{"formula": "HfNb2MoN4", "sg": "Cm", "case": "+0.75% uniaxial strain along [001]", "xc": "DFT-PBE", "lattice parameter a [Å]": 12.30, "b-axis length [Å]": 2.982, "lattice constant c [Å]": 5.207, "density ρ [g/cm³]": 9.909, "average nearest-neighbor distance [Å]": 2.192, "minimum first-shell coordination distance d_min of Mo [Å]": 2.162}